Crystal, Space group, Case, Method, E_f [eV per atom], measured
Cu2K4Sb3Te8, No. 166, -, DFT-r2SCAN, -0.6, -
Bi2ErO4I, No. 123, -, r2SCAN+rVV10, -2.2, -
LiCo2O4, C2/c, -, r2SCAN+U+rVV10, -1.4, -
SrTiO3 (strontium titanium oxide), No. 46, -, DFT-r2SCAN, -3.5, SrTiO3 (Pm-3m): formation enthalpy -1680.7 kJ/mol (298 K)
ThTa4C5 (thorium tantalum carbide), No. 166, spin polarization neglected, DFT-r2SCAN, -0.6, -
intermetallic CaPd2Zn3, No. 191, -, DFT-r2SCAN, -0.6, -
FrFeF4 (francium iron fluoride), No. 123, -, r2SCAN+U, -2.8, -
Cu4SnS5 (copper tin sulfide), No. 82, -, DFT-PBEsol, -0.3, -